Computed values

orthorhombic ScCo2Al (Pmma)
functional: r²SCAN
450 nm reflectance: 55 %
550 nm reflectance: 57 %
633 nm reflectance: 56 %
650 nm reflectance: 56 %

ScTi2PtN (I4/mcm)
functional: r²SCAN
modulus of rigidity: 100 GPa
tensile modulus: 255 GPa
Poisson ratio (ν): 0.27
D_calc: 8.05 g/cm3
bulk modulus of elasticity: 189 GPa
universal elastic anisotropy index: 0.03